{"compound": "SrNiMnGe₂", "space_group": "I4̄m2", "system": "-1.5% (110) biaxial strain, out-of-plane dimension fixed", "method": "PBEsol", "calculated band-gap energy [eV]": 0.0}
{"compound": "Hf₃S₄SeTe", "space_group": "P3m1", "system": "+1.6% biaxial strain parallel to (0001)", "method": "rev-vdW-DF2", "density of states N(E) averaged over approximately EF ± 0.2 eV [states/eV per atom]": 0.213, "energy relative to the unstrained structure [meV atom⁻¹]": 5.214, "average in-plane stress (tensile positive) [GPa]": 2.108}
{"compound": "Ti₆Bi₂P", "space_group": "P6̄2m", "method": "MACE-MPA-0 (machine-learned potential)", "minimum optical phonon frequency ω_min at the Γ point (imaginary modes negative) [cm^-1]": 81.89}
{"compound": "carbon dioxide (CO₂)", "space_group": "Fm3̄m", "method": "SevenNet-l3i5 (machine-learned potential)", "relative energy E_rel (reference: Cc structure) [meV atom⁻¹]": 2866}
{"compound": "Sr₂MgH₆", "space_group": "P3̄m1", "system": "+1% strain applied along the [112̄0] axis", "method": "HSE06", "remark": "doubtful", "me* [mₑ]": 0.39}
{"compound": "AgTlO₂", "space_group": "R3̄m", "method": "SevenNet-l3i5 (machine-learned potential)", "Voigt–Reuss–Hill shear modulus [GPa]": 19.29, "Hill-averaged Young's modulus [GPa]": 54.14, "single-crystal elastic constant C11 [GPa]": 112.2, "single-crystal elastic constant C12 [GPa]": 65.04, "single-crystal elastic constant C13 [GPa]": 74.66, "single-crystal elastic constant C33 [GPa]": 233.7}
{"compound": "Mn3Pt5", "space_group": "P4/mmm", "method": "PET-OMat-S (machine-learned potential)", "remark": "not the ground state", "bulk modulus B [GPa]": 159}
{"compound": "YPd₂Ge₂", "space_group": "P4/nmm", "method": "PBEsol", "minimum optical phonon frequency ω_min at the Γ point (imaginary modes negative) [cm^-1]": 53.15}